First-principles data

With DFT (PBEsol), we obtain for MgCdZnSe$_{3}$ in P3m1 (remark: doubtful) a static k value of 9.7.